Relaxed structures from a DFT study of Cr on Zr's site in ZrO2 (P21/c)

They can include metastable forms, forms that only their symmetry keeps from distorting, and reference structures, such as a clean host or a free molecule. Many lattices were held, and may come from another functional. Learned potentials proposed many of the starting structures, and made any amorphous part.

A supercell with the defect (1 Cr, 96 O and 47 Zr atoms, charge -1, net moment 3 μB), relaxed in HSE06:
144
Lattice="-4.2917 -10.4497 -5.2508 4.2917 -10.4497 5.2508 -11.1685 5.2249 5.2802" pbc="T T T"
Zr -3.398 -10.263 -3.749
O -4.951 -9.107 -2.74
O -4.513 -11.771 -2.451
O -4.486 -6.567 -2.494
O -2.61 -14.775 -1.832
O -2.616 -9.555 -1.833
O -7.772 -9.54 -1.82
O -2.603 -4.321 -1.841
Zr -6.069 -10.671 -1.501
Zr -6.037 -5.432 -1.515
Zr -3.819 -13.285 -1.098
Zr -8.961 -8.053 -1.082
Zr -3.808 -8.069 -1.104
O -2.104 -17.393 -0.786
O -7.273 -12.157 -0.761
O -2.107 -12.167 -0.786
O -12.398 -6.942 -0.769
O -7.251 -6.926 -0.772
O -2.105 -6.938 -0.791
O -0.231 -19.716 -0.135
O -5.381 -14.403 -0.117
O -0.22 -14.417 -0.128
O -10.516 -9.181 -0.109
O -5.378 -9.175 -0.111
O -0.235 -9.178 -0.13
O -10.53 -3.96 -0.109
O -0.222 -3.977 -0.129
O -5.352 -3.933 -0.122
O -10.072 -6.495 0.146
O -4.922 -6.481 0.137
O -4.938 -11.721 0.156
O -3.045 -13.965 0.796
O -8.193 -8.737 0.812
O -3.052 -8.733 0.799
O -13.357 -3.532 0.813
O -8.192 -3.517 0.803
O -3.018 -3.483 0.769
Zr -1.332 -18.098 1.097
Zr -6.503 -12.849 1.123
Zr -1.337 -12.842 1.108
Zr -11.646 -7.623 1.121
Zr -6.485 -7.606 1.116
Zr -1.343 -7.607 1.102
Zr -11.663 -2.394 1.113
Zr -6.48 -2.388 1.107
Zr -1.304 -2.33 1.073
Zr -4.23 -15.46 1.536
Zr 0.905 -15.455 1.524
Zr -9.397 -10.232 1.546
Zr -4.251 -10.227 1.541
Zr 0.888 -10.212 1.522
Zr -9.399 -5.004 1.545
Zr -4.231 -4.97 1.515
Zr 0.911 -4.991 1.519
Zr -4.242 0.226 1.536
O -2.522 -16.578 1.845
O -2.541 -11.353 1.845
O -2.532 -6.105 1.831
O -7.69 -0.897 1.847
O -7.692 -11.352 1.861
O -12.812 -6.123 1.869
O -7.691 -6.128 1.86
O -2.541 -0.888 1.859
O -5.803 -14.337 2.514
O -0.641 -14.323 2.498
O -10.957 -9.117 2.524
O -5.811 -9.104 2.52
O -0.674 -9.101 2.499
O -10.959 -3.882 2.522
O -5.807 -3.879 2.511
O -0.64 -3.865 2.501
O -5.809 1.35 2.511
O -5.358 -17.014 2.764
O -10.517 -11.818 2.775
O -5.365 -11.796 2.777
O -0.206 -11.776 2.75
O -10.495 -6.573 2.782
O -5.357 -6.562 2.769
O -0.21 -6.566 2.754
O -10.514 -1.339 2.773
O -5.362 -1.34 2.766
O -8.635 -14.773 3.426
O -3.466 -14.772 3.425
O -8.633 -9.554 3.444
O -3.481 -9.55 3.428
O 1.661 -9.539 3.396
O -8.627 -4.323 3.433
O -3.47 -4.306 3.411
O -8.635 0.912 3.428
Zr -6.928 -15.902 3.743
Zr -1.769 -10.67 3.737
Zr -12.08 -5.452 3.749
Zr -6.924 -5.451 3.748
Zr -1.767 -5.439 3.727
Zr -6.94 -0.209 3.74
Zr -12.076 -10.684 3.753
Zr -6.937 -10.691 3.763
Zr -12.069 -0.222 3.756
Zr 0.572 -13.223 4.149
Zr 0.489 -8.07 4.148
Zr -9.884 -13.347 4.189
Zr -4.674 -13.288 4.167
Zr -9.825 -8.06 4.18
Zr -4.683 -8.061 4.168
Zr -9.833 -2.832 4.17
Zr -4.682 -2.835 4.173
Zr -9.871 2.443 4.189
O 2.273 -12.088 4.428
O -8.139 -12.176 4.486
O -2.968 -12.158 4.476
O -8.121 -6.933 4.499
O -2.971 -6.929 4.466
O -8.126 -1.709 4.479
O -1.093 -9.176 5.129
O -6.247 -3.963 5.148
O -6.244 -9.185 5.154
O -10.946 -11.742 5.407
O -5.795 -11.727 5.399
O -0.628 -11.707 5.383
O -10.947 -6.498 5.406
O -5.791 -6.505 5.411
O -0.638 -6.488 5.386
O -10.941 -1.277 5.405
O -5.797 -1.271 5.399
O -10.785 3.811 5.564
O -3.904 -8.737 6.048
O -9.068 -8.725 6.08
O 1.228 -8.724 6.051
O -9.074 -3.507 6.051
O -3.921 -3.521 6.061
O -9.02 1.669 6.057
Zr -7.358 -7.601 6.412
Zr -2.2 -7.61 6.36
Zr -7.364 -2.392 6.377
Zr -5.106 -10.218 6.804
Zr -5.14 -5.019 6.823
O -8.553 -11.35 7.11
O -8.564 -6.096 7.109
O -3.411 -6.133 7.108
O -8.56 -0.913 7.122
O -6.675 -9.095 7.779
O -6.739 -3.904 7.776
O -6.26 -6.529 8.058
Cr -7.883 -5.35 8.764
